Formula & Space group & Case & Functional & Remark & Result \\
\hline
AsHLi2Sr(100) & Cmcm & film thickness 4.2 Å & SG4 & - & theoretical band-gap energy 1.5 eV \\
Ge3N8SnZn4 & P1 & - & HSE06 hybrid DFT & doubtful: it includes the strain energy of another functional's geometry & E_mix (ref. ZnGeN2 and ZnSnN2, both Pna21) 11.43 meV per atom \\
As2NaPb2Rb & P3m1 & - & r²SCAN+rVV10 & - & harmonic mean of the directional hole effective masses 0.377 m₀ \\
barium hexafluorosilicate (BaSiF6) & Fm-3m & - & HSE12+SOC & - & theoretical lowest direct bandgap 9.664 eV \\
AlGaMgO4 & Cm & neutral antisite Mg on the Ga sublattice, 28-atom host supercell & r2SCAN meta-GGA & - & mean outward relaxation of the nearest neighbours around the defect 0.054 Å; maximum host-atom displacement Δr_max 0.078 Å \\
AlGe3La2Rh4 & P-4m2 & neutral Al self-interstitial, relative to the pure elements, supercell of 30 atoms & r²SCAN+SOC & doubtful: it includes the strain energy of another functional's geometry & defect formation enthalpy ΔHf 1.7 eV \\
Au2InMg7 & I4/mmm & neutral Mg vacancy defect (2-fold site), 50-atom host supercell & DFT (PBEsol) & doubtful: a label or description may not fit the structure that was computed & density of states N(E) averaged over approximately EF ± 0.4 eV 0.380 states/eV per atom \\
Sn2BO3Br & P321 & - & DFT (PBEsol) & doubtful & conduction-band effective mass 0.89 m₀ \\
Cu2FeSiS4 & Pmn21 & Ge substituting for Si, 1 in 4 & r²SCAN+rVV10 & - & total magnetization of the cell 16 μ_B; largest atomic spin magnetic moment 3.304 μ_B \\
AlGaS3 & R32 & neutral Al self-interstitial, 70-atom host supercell & r2SCAN meta-GGA & - & maximum host-atom displacement Δr_max 0.540 Å \\
HfTiAsP & P-3m1 & (11-20) surface, 3.6 Å film & HSE06 hybrid DFT & doubtful: it includes the strain energy of another functional's geometry & specific surface energy 1.3 J/m^2 \\
Ba2CN2BrI & Cm & neutral I vacancy, 28-atom cell & DFT (PBEsol) & - & mean outward relaxation of the nearest neighbours around the defect -0.120 Å; maximum host-atom displacement Δr_max 0.212 Å \\